According to PBEsol on HSE06 geometries, the point defect Cr_Ge in diamond-cubic Ge (at the measured lattice, charge 0, spin 1, about Td symmetry, nucleus: Ge with 3 Ge at 2.45 Å and 1 Cr at 2.48 Å, 2.48 Å from the atom with the most spin, mean of 4 alike) (remark: may be spin-contaminated; the isotropic part lacks core polarization) has an isotropic ⁷³Ge hyperfine coupling a of 24.7 MHz and an axial ⁷³Ge hyperfine coupling b (A∥ = a + 2b) of 2.58 MHz.